Computed values

compound & symmetry & system & method & remark & result \\
\hline
bare Si(100), with buckled dimers (p(2×2)) & - & one impact of a neutral 25 eV N atom, incident along the normal, on a line that passes 1.79 Å from Si at the top and 0.84 Å from Si 1.4 Å below the top, slab at 0 K, depths below the host's highest atom, negative above it & r2SCAN molecular dynamics & one trajectory, not a mean & kinetic energy of the projectile (at 0.5 fs) 25.05 eV; kinetic energy of the projectile (at 3.9 fs) 25.14 eV; kinetic energy of the projectile (at 7.3 fs) 25.49 eV; kinetic energy of the projectile (at 10.6 fs) 26.29 eV; kinetic energy of the projectile (at 13.9 fs) 27.86 eV; kinetic energy of the projectile (at 17.1 fs) 27.47 eV \\
wurtzite GaN & P63mc & Fe on Ga's site next to interstitial Be, charge +1, spin 2, about Cs symmetry, nucleus: N with 1 Be at 1.65 Å, 3 Ga at 1.98 to 2.03 Å and 1 Fe at 2.19 Å, 2.19 Å from the atom with the most spin, mean of 2 alike & DD-PBE0 on HSE06 geometries & the sign means little, as η is near 1 & quadrupole coupling eQVzz/h of ¹⁴N -0.86 MHz \\
amorphous multicomponent oxide with In, Ga and Zn cations in a mole ratio of 1:1:2 & - & O atom (bonded to 1 Ga and 2 Zn; 2.82 Å from the defect) at interstitial H (charge -1; as H on metal; nearest metals Zn at 1.6 Å, Zn at 1.9 Å, Ga at 2.5 Å, Zn at 2.6 Å and Ga at 3.0 Å) & DFT (r2SCAN) & such values missed their lab check; a learned potential made the glass; usually not the lowest form at this charge & quadrupole coupling C_Q of ¹⁷O -3.07 MHz; field-gradient asymmetry η 0.89 \\
sinoite (disilicon dinitride oxide) & - & F_O-N_O associate, charge +1, spin 1/2, about Cs symmetry, nucleus: Si with 4 N at 1.70 to 1.74 Å, 1.7 Å from the atom with the most spin, mean of 2 alike & r2SCAN on HSE06 geometries & the isotropic part lacks core polarization & isotropic ²⁹Si hyperfine coupling a 33.6 MHz; axial ²⁹Si hyperfine coupling b (A∥ = a + 2b) -0.81 MHz \\
amorphous multicomponent oxide with In, Ga and Zn cations in a mole ratio of 3:1:2 & - & O atom (neighbours Ga at 1.83 Å (which has 4 O), In at 2.11 Å (5 O), Zn at 2.18 Å (4 O), In at 2.33 Å (6 O); 1.65 Å from the defect) at an O vacancy (charge +2; the missing O was bonded to 1 In, 2 Ga and 1 Zn; nearest metals Zn at 2.2 Å, Ga at 2.3 Å, Ga at 2.4 Å, In at 2.5 Å and Zn at 3.4 Å), broadened by 1 eV, energy scale aligned to the experimental peak of ZnO & r2SCAN with half a core hole & such values missed their lab check; a learned potential made the glass & onset of the O K-edge absorption (where the cross-section reaches 0.25 Mb) 532.11 eV; centroid of the O K-edge absorption (over 528 to 548 eV) 538.64 eV; peak energy of the O K-edge absorption (1st of 3 peaks) 534.8 eV; peak energy of the O K-edge absorption (2nd of 3 peaks) 537.0 eV; peak energy of the O K-edge absorption (3rd of 3 peaks) 543.4 eV \\
hexagonal lanthanum(III) oxide & P-3m1 & C_O, total spin moment of 1 μB in the +3 charge state and 2 μB in the +2 charge state, with a metastable structure in the +2 charge state & DFT (r2SCAN) & one charge is never the lowest (negative U); such values missed their lab check & relaxation energy (charge +3, from the geometry of charge +2) 1.08 eV; Huang Rhys factor (charge +3, from the geometry of charge +2) 47; effective phonon energy (charge +3, along the +3/+2 configuration coordinate) 18 meV; effective phonon energy (charge +2, along the +3/+2 configuration coordinate) 17 meV \\
wurtzite ZnO & P63mc & P on Zn's site, charge +3 & PBEsol (partly with r2SCAN force constants) + T-matrix & not checked against measurements; the defect's scattering is probably a little low; a charged defect's resonance can depend on the cell's size & lowest resonant phonon-scattering frequency (sharp or broad, from the scattering phase shifts) 2.0 THz \\
wurtzite AlN & P63mc & Li on Al's site next to O on N's site, charge +1, spin 1, about Cs symmetry, nucleus: Al with 4 N at 1.87 to 1.89 Å, 1.89 Å from the atom with the most spin, mean of 2 alike, the lower in isotropic coupling's size of 2 such & hybrid DFT (HSE06) & the isotropic part lacks core polarization & isotropic ²⁷Al hyperfine coupling a -12.9 MHz; axial ²⁷Al hyperfine coupling b (A∥ = a + 2b) 0.67 MHz \\